Calculations on Sn5GeSe6 (C2/m) with r²SCAN yield an atomic volume of 26.4 Å^3/atom.
Calculations on SnAuAgO2 (C2/c) with r²SCAN yield an atomic volume of 16.9 Å^3/atom.